Task: estimate the r2SCAN + spin-orbit coupling result for ordered ZnTe0.5Se0.5 (P-4m2, #115).
Answer: undoped Seebeck coefficient with scattering by density of states (900 K) -723 μV/K